Computed values

compound & symmetry & case & theory & average nearest-neighbor distance ⟨dNN⟩ [angstrom] & distance between the top and bottom atomic planes of the slab [angstrom] & minimum interatomic distance [angstrom] \\
\hline
Sr2Pt2In & C2/c & (100) surface, 5.0 Å film & r2SCAN meta-GGA & 2.778 & 3.202 & 2.676 \\